Simulation summary

We ran DFT-LDA on ZB ZnO containing 8.33% manganese (cation basis) (stress-free, one quasi-random Zn44Mn4O48 cell) (remark: the same calculation in HSE06 missed its lab check; a structure has almost no gap, so the k-mesh may be too coarse) and found that its computed E_gap (counting any defect levels) is 0.00 eV.
When an O atom (neighbours Ga at 1.80 Å (which has 4 O), Zn at 1.91 Å (5 O), Zn at 1.92 Å (4 O)) in amorphous In-Ga-Zn oxide (In:Ga:Zn = 3:2:1) (defect-free, quenched sample 5, 1 eV broadening, energy scale calibrated to ZnO's measured peak) is calculated with r²SCAN with half a core hole (remark: not checked against measurements; a learned potential made the glass), the maximum cross-section σ_max of the 1st of 2 O K-edge absorption peaks is 1.46 Mb and the O K-edge XAS peak cross-section (peak 2 of 2) is 0.89 Mb.
When an O atom (bonded to 1 In and 2 Ga at 1.85 to 2.11 Å) (the higher in coupling of 2 such) in a-In-Ga-O (cation ratio In:Ga = 1:2) (defect-free, quenched sample 5) is calculated with DFT (r2SCAN) (remark: such values missed their lab check; a learned potential made the glass), the oxygen-17 quadrupolar coupling C_Q is 5.85 MHz and the electric-field-gradient (EFG) asymmetry η is 0.46.
We ran dielectric-dependent r²SCAN hybrid on r²SCAN geometries on Ni on In's site at the P core of the 30° Shockley partial in InP (F-43m) (Burgers vector 1/6⟨112⟩, line along ⟨110⟩, glide plane (111), core structure: glide set, with its core atoms paired along the line, one defect per 16.7 Å of line) (remark: the same calculation in r2SCAN missed its lab check in Si; includes the potential of a charged line, which depends on the cell) and found that its Eb to the dislocation (q = -1, Eb > 0 attractive) is 0.47 eV.
We ran hybrid DFT (HSE06) on Mo(Al) in wurtzite aluminium nitride (P63mc) (charge +2, spin 1/2, about Cs symmetry, nucleus: Mo with 4 N at 1.88 to 1.95 Å, part of the defect and with the most spin) (remark: transition-metal guests' couplings missed their lab check; the orbital term is left out, and may be large) and found that its ⁹⁵Mo hyperfine A-tensor eigenvalue with the smallest absolute value is 41.0 MHz, its ⁹⁵Mo hyperfine A-tensor eigenvalue with the middle absolute value is 41.1 MHz, its ⁹⁵Mo principal hyperfine coupling constant of largest magnitude is 134 MHz and its ⁹⁵Mo isotropic HFCC due to spin polarization of the core electrons is 17.0 MHz.
We ran PBEsol on HSE06 geometries on Cu(La) in hexagonal lanthanum sesquioxide (charge +1, spin 1/2, about C1 symmetry, nucleus: La with 7 O at 2.33 to 2.81 Å, 2.81 Å from the atom with the most spin) (remark: a lower, rearranged state exists; the isotropic part lacks core polarization) and found that its ¹³⁹La isotropic hyperfine coupling constant is -12.2 MHz and its anisotropic HF constant b of ¹³⁹La (defined by A∥ = a + 2b) is -0.86 MHz.
We ran DFT (r2SCAN) on an O atom (bonded to 4 Zn at 1.95 to 2.05 Å) in amorphous oxide with a metal composition of In:Ga:Zn = 2:1:3 (defect-free, quenched sample 7) (remark: such values missed their lab check; a learned potential made the glass) and found that its oxygen-17 quadrupolar coupling C_Q is 2.05 MHz and its electric-field-gradient (EFG) asymmetry η is 0.86.
We ran DFT (PBEsol) on trinickel aluminide (Pm-3m) (L12 structure, in tension along [110], other stresses relaxed) and found that its total magnetisation of a 4-atom cell strained 0% in tension is 0.72 μB, its total magnetisation of a 4-atom cell strained 1% in tension is 0.72 μB, its total magnetisation of a 4-atom cell strained 2.5% in tension is 0.71 μB, its total magnetisation of a 4-atom cell strained 5% in tension is 0.62 μB, its total magnetisation of a 4-atom cell strained 6.2% in tension is 0.54 μB and its total magnetisation of a 4-atom cell strained 7.5% in tension is 0.39 μB.
We ran HSE06 ΔSCF on a Si atom (bonded to 3 O at 1.60 to 1.62 Å and 1 Sb at 2.63 Å; bonded to the added Sb; 0.1 Å into the Si from the interface) at a Si dangling bond (backed by three Si, a model of the Pb1 centre) with Sb in place of the Si (charge 0; 0.3 Å into the Si from the interface) in a stack of SiO2 layer on the (001) surface of silicon (remark: atoms' shifts narrowly missed their lab check; one small model of the interface; the frozen core made Si's shifts 12% too large in test molecules) and found that its ΔBE (Si 2p, same atom, with defect minus without) is 0.00 eV.
When Sn on Hf's site next to Sn on Hf's site in monoclinic HfO2 (P21/c) (charge -1, spin 1/2, about C1 symmetry, nucleus: O with 2 Hf at 2.01 to 2.10 Å and 1 Sn at 2.06 Å, 2.06 Å from the atom with the most spin) is calculated with DD-PBE0 on HSE06 geometries (remark: this charge is never the stable one), the isotropic ¹⁷O hyperfine constant A_iso is -59.1 MHz, the axial component of the ¹⁷O hyperfine tensor, (A∥ − A_iso)/2 is -9.40 MHz, the ¹⁷O NQCC is -2.08 MHz and the integrated spin magnetization in the atom's Voronoi volume is 0.060 electrons.
We ran DFT (r2SCAN) on an O atom (bonded to 4 In; 3.60 Å from the defect) at an O vacancy holding one H (charge -1; as H on metal; the missing O was bonded to 3 In; nearest metals In at 2.1 Å, In at 2.2 Å, In at 2.3 Å, Zn at 3.1 Å and Zn at 3.2 Å) in amorphous In-Zn oxide (In:Zn = 1:1) (remark: such values missed their lab check; a learned potential made the glass; it may ionize in a larger cell; metals trap two of the electrons, and in HSE06 such forms are almost never as stable as charge +1) and found that its oxygen-17 quadrupolar coupling C_Q is 2.52 MHz and its electric-field-gradient (EFG) asymmetry η is 0.44.
We ran PW6B95-D3(BJ)//ωB97X-D3(BJ) on the gas-phase protolysis SiH(CH3)3 + PH3 → CH3Si(CH3)2PH2 + H2 (remark: the same calculation in ωB97M-V missed its lab check on activation energies) and found that its Δ‡H at 298 K (singlet PES, referenced to separated reactants) is 242.8 kJ mol⁻¹.